| crystal | symmetry | theory | result |
|---|---|---|---|
| KTl2VS4 | Pmn2_1 | r2SCAN+rVV10 | V–S nearest-neighbor distance 2.13 Å; Tl–S nearest-neighbor distance 2.78 Å; K–S nearest-neighbor distance 3.03 Å |
| Rb3Sr2CeO6 | C2/m | r²SCAN | Ce–O nearest-neighbor distance 2.26 Å; Sr–O nearest-neighbor distance 2.54 Å; Rb–O nearest-neighbor distance 2.87 Å |
| AgAu6Sn2 | C2/m | r²SCAN | d_NN(Au–Au) 2.81 Å; Ag–Au nearest-neighbor distance 2.82 Å; Au–Sn nearest-neighbor distance 2.87 Å |
| FrZnCmSe3 | Cmcm | r2SCAN+rVV10 | Zn–Se nearest-neighbor distance 2.43 Å; closest curium–selenium separation 2.90 Å; Fr–Se nearest-neighbor distance 3.68 Å |
| Ba2Fe4CP3 | Amm2 | r²SCAN | Fe–C nearest-neighbor distance 1.96 Å; Fe–P nearest-neighbor distance 2.26 Å; Ba–P nearest-neighbor distance 3.24 Å |
| Cs4HTeI | I4mm | r2SCAN+rVV10 | Cs–H nearest-neighbor distance 2.91 Å; Cs–Te nearest-neighbor distance 3.73 Å; Cs–I nearest-neighbor distance 3.87 Å |
| Ba2CuHgO4 | P4/mmm | r2SCAN+U | Cu–O nearest-neighbor distance 1.95 Å; Hg–O nearest-neighbor distance 1.97 Å; Ba–O nearest-neighbor distance 2.71 Å |
| ordered Mg0.5Zn0.5Ga3 | P4/mmm | r²SCAN | d_NN(Ga–Ga) 2.88 Å; Zn–Ga nearest-neighbor distance 2.88 Å; Mg–Ga nearest-neighbor distance 2.89 Å |
| La2Rh4ZnAs3 | P-4m2 | r²SCAN | Rh–As nearest-neighbor distance 2.43 Å; Rh–Zn nearest-neighbor distance 2.48 Å; La–As nearest-neighbor distance 3.24 Å |
| ordered BaSn1.5Ge0.5 | Pmm2 | r²SCAN | Sn–Ge nearest-neighbor distance 2.75 Å; d_NN(Sn–Sn) 2.87 Å; Ba–Ge nearest-neighbor distance 3.65 Å; Ba–Sn nearest-neighbor distance 3.70 Å |
| Sr2VMoO6 | Cmmm | r2SCAN+U | V–O nearest-neighbor distance 1.86 Å; Mo–O nearest-neighbor distance 1.95 Å; Sr–O nearest-neighbor distance 2.77 Å |
| CaAgP3O9 | P-1 | r²SCAN | P–O nearest-neighbor distance 1.48 Å; Ca–O nearest-neighbor distance 2.35 Å; Ag–O nearest-neighbor distance 2.38 Å |
| CaYb(CN2)Cl2 | Cm | r²SCAN | C–N nearest-neighbor distance 1.23 Å; Ca–N nearest-neighbor distance 2.44 Å; Yb–N nearest-neighbor distance 2.44 Å; Yb–Cl nearest-neighbor distance 2.86 Å |
| ZrGaH | Pnma | r²SCAN | Zr–H nearest-neighbor distance 2.09 Å; d_NN(Ga–Ga) 2.45 Å |
| Am2I5 | P2_1/m | r2SCAN+rVV10 | Am–I nearest-neighbor distance 3.12 Å |
| Mg3Ag2Al | Fd-3m | r²SCAN | Ag–Al nearest-neighbor distance 2.68 Å; Mg–Ag nearest-neighbor distance 2.82 Å |
| FrF2 | I4/mmm | r²SCAN | d_NN(F–F) 1.97 Å; Fr–F nearest-neighbor distance 3.01 Å |
| Ca(ClO4)2·4H2O | P-1 | r2SCAN+rVV10 | H–O nearest-neighbor distance 0.96 Å; Cl–O nearest-neighbor distance 1.43 Å; Ca–O nearest-neighbor distance 2.32 Å |
| RbTeCl6 | R-3m | r2SCAN+rVV10 | Te–Cl nearest-neighbor distance 2.46 Å; Rb–Cl nearest-neighbor distance 3.39 Å |
| NbMnB | Pmma | r²SCAN | d_NN(B–B) 1.89 Å; Mn–B nearest-neighbor distance 2.17 Å; Nb–B nearest-neighbor distance 2.40 Å |
| Na2AlRh2O6 | C2/m | r²SCAN | Al–O nearest-neighbor distance 1.91 Å; Rh–O nearest-neighbor distance 2.02 Å; Na–O nearest-neighbor distance 2.35 Å |
| Ba2Ca3Bi4 | P21/c | r2SCAN+rVV10 | Ca–Bi nearest-neighbor distance 3.09 Å; d_NN(Bi–Bi) 3.17 Å; Ba–Bi nearest-neighbor distance 3.43 Å |
| Er2Cu(SO4)2(TeO3)2 | P-1 | r2SCAN+U | S–O nearest-neighbor distance 1.46 Å; Te–O nearest-neighbor distance 1.88 Å; Cu–O nearest-neighbor distance 1.94 Å; Er–O nearest-neighbor distance 2.24 Å |
| CrSnO4 | I-4m2 | r2SCAN+U | Cr–O nearest-neighbor distance 1.93 Å; Sn–O nearest-neighbor distance 1.99 Å |